At the rSCAN level, ordered CsPbI0.5Br2.5 (Cm, #8) (remark: doubtful: it includes the strain energy of another functional's geometry) shows an alloy formation enthalpy from the Cmcm parent compounds CsPbI3 and CsPbBr3 of 2.953 meV per atom.